Simulation summary

When a substitutional nitrogen impurity (N_O) in amorphous InGaZnO4 (O site with d(O–Zn) = 1.97 Å and d(O–In) = 2.06, 2.20, 2.21 Å in the defect-free cell) is calculated with r²SCAN (remark: a learned potential made the glass; not checked against measurements, and a related check on crystals missed; a single hole may be bound too weakly; one site in one model), the transition level below conduction band (0/-1) is 0.75 eV and the transition level above valence band (0/-1) is 0.50 eV.